Simulation summary

DFT-r2SCAN predicts that Y4IrSi7 (Cmmm) (close pair) has a shortest Ir···Ir pair distance d_min of 2.544 Å. DFT-PBEsol gives Fe25Ir2 (I4/mmm) (middle pair) a shortest Ir···Ir pair distance d_min of 3.444 Å. DFT-r2SCAN predicts that Ta₄Co₇IrAl₄ (Immm) (short dopant–dopant distance) has a shortest Ir···Ir pair distance d_min of 2.963 Å.